GaN, Na replacing Ga (Na_Ga), charge +1, spin 3/2, about C3v symmetry, nucleus: Na with 4 N at 2.22 to 2.23 Å, part of the defect, 2.23 Å from the atom with the most spin by PBEsol on HSE06 geometries => quadrupole coupling eQVzz/h of ²³Na -0.59 MHz, net spin on the atom (in its Voronoi cell) 0.054 electrons